Computed values

Compound & Space group & System & Functional & Result \\
\hline
WTaHfB$_{2}$ & P4/mbm, #127 & - & r2SCAN & computed band gap E$_{g}$ 0.00 eV \\
Mg2Zr7O16 & P-1 & (12-2) surface & r2SCAN & E$_{surf}$ 1.07 J m⁻² \\
Al$_{2}$GaY & P4/mmm, #123 & spin-orbit: if heavy & r2SCAN & electrical resistivity of a square nanowire 8 nm wide at room temperature (r2SCAN, with any SOC correction) 26.7 μΩ·cm \\
(10$\bar{1}$4)-oriented ordered Mg$_{0.5}$Cd$_{0.5}$I$_{2}$ surface & P$\bar{3}$m1, #164 & - & r2SCAN+rVV10 & E$_{surf}$ 0.24 J m⁻² \\
Zn4Si10O23F2 & C2 & (201) surface & r2SCAN & E$_{surf}$ 0.95 J m⁻² \\
1T'''-MoS$_{2}$ & P31m, #157 & - & DD-RSH-CAM with spin-orbit coupling & computed band gap E$_{g}$ 0.82 eV \\
RuSi$_{3}$ & P6$_{3}$/mmc, #194 & - & r2SCAN & formation energy per atom 0.07 eV/atom \\
Y5Bi2O6F9 & Pc & temperature: 300 & Boltzmann equation in the hybrid HSE06 & orientationally averaged κ$_{ph}$ at room temperature from the BTE with HSE06 force constants 1.33 W/mK; LTC in the most thermally resistive direction at room temperature from the phonon Boltzmann equation at the HSE06 level 1.13 W/mK; lattice thermal conductivity anisotropy ratio κ$_{max}$/κ$_{min}$ at room temperature (BTE, HSE06) 1.52; mean relative phonon linewidth at room temperature (HSE06) 4.9 %; off-diagonal share of the phonon thermal conductivity at room temperature calculated with HSE06 50 % \\
Y3Zr9Pt9Au3Sb16 & P1 & - & r2SCAN & net spin moment 0.00 μ_B/atom \\
ZnMgBaS$_{3}$ & Pmn2$_{1}$, #31 & - & r2SCAN & ion-clamped dielectric constant 4.57; frequency of the softest optical mode at the Brillouin-zone center 47 cm^-1; top of the phonon spectrum at Γ with the LO–TO correction applied 416 cm^-1 \\
SnICl & Pnma, #62 & - & HSE06 & computed band gap E$_{g}$ 3.01 eV \\
tetragonal inverse spinel SnMg$_{2}$O$_{4}$ & - & - & HSE06 & computed E$_{g}$^dir 4.86 eV \\
ErGa & Cmcm & - & r2SCAN+rVV10 & formation energy per atom -0.76 eV/atom \\
Fe2TiSi & Fm-3m & - & r2SCAN & bulk modulus 251 GPa \\
Nb$_{2}$SnMgBa$_{4}$O$_{12}$ & R$\bar{3}$m, #166 & - & r2SCAN & net spin moment 0.00 μ_B/atom \\
TiNb3 & Immm & - & r2SCAN & formation energy per atom 0.03 eV/atom \\
NiCoFe$_{2}$ & Pmmm, #47 & - & r2SCAN & formation energy per atom -0.09 eV/atom \\
W$_{2}$NaSbO$_{8}$ & P1, #1 & - & r2SCAN & formation energy per atom -2.10 eV/atom \\
Rb3TlRe4Te10 & R3 & temperature: 300, mass of: Te, mass: 79.0 & Boltzmann equation in r2SCAN+rVV10, with Te's mass set to 79 & coherence fraction κ$_{C}$/(κ$_{P}$ + κ$_{C}$) at room temperature from r2SCAN BTE calculations with one element's mass modified 65.00 %; four-phonon scattering fraction for heat-carrying modes at room temperature from the Boltzmann transport equation with r2SCAN and an altered atomic mass for one element 22.0 %; κ-weighted median phonon MFP at room temperature with mass substitution on one element (Boltzmann transport, r2SCAN meta-GGA) 20.5 nm; BTE-calculated LTC along the a axis at room temperature using r2SCAN with one element assigned a different mass 0.21 W/mK; b-axis lattice thermal conductivity at room temperature (BTE, r2SCAN) with the atomic mass of one element changed 0.21 W/mK; c-axis lattice thermal conductivity at room temperature from the Boltzmann transport equation in r2SCAN with the atomic mass of one element altered 0.20 W/mK \\
NiGe$_{4}$As$_{2}$ & Pnma, #62 & - & r2SCAN & net spin moment 0.00 μ_B/atom \\
TaInN$_{2}$ & I$\bar{4}$2d, #122 & - & r2SCAN+rVV10 & atomic volume 18.3 Å³ per atom \\
KSbP$_{2}$S$_{6}$ & P1, #1 & - & r2SCAN & bulk modulus 9 GPa \\
(01$\bar{1}$2)-oriented Mo$_{3}$S$_{3}$Br surface & R$\bar{3}$, #148 & - & r2SCAN+rVV10 & E$_{surf}$ 0.68 J m⁻² \\
NiPr$_{2}$As$_{2}$ & P6$_{3}$/mmc, #194 & - & r2SCAN & formation energy per atom -1.38 eV/atom \\
PbZr$_{3}$ & Pm$\bar{3}$m, #221 & - & r2SCAN+rVV10 & formation energy per atom -0.24 eV/atom \\
AlZnSbTe & R3m, #160 & - & r2SCAN+rVV10 & atomic volume 28.7 Å³ per atom \\
Zr$_{3}$La$_{2}$O$_{9}$ & P$\bar{1}$, #2 & - & r2SCAN, of the electrons alone, at long wavelengths & double refraction 0.036; real part of the refractive index 2.158 \\
Na$_{2}$LaAgB$_{2}$O$_{6}$ & P2$_{1}$/c, #14 & - & HSE06 & computed E$_{g}$^dir 4.66 eV; decomposition energy (negative if stable) 15 meV per atom \\
LiVAu6 & Fm-3m & - & r2SCAN & net spin moment 0.44 μ_B/atom \\
Ga2TeSe & R3m & - & r2SCAN+rVV10 & bulk modulus 29 GPa \\
NbZrB$_{4}$ & P6/mmm, #191 & - & r2SCAN & atomic volume 9.7 Å³ per atom \\
Bi$_{2}$TeS$_{2}$ & R$\bar{3}$m, #166 & - & HSE06 & computed band gap E$_{g}$ 1.32 eV \\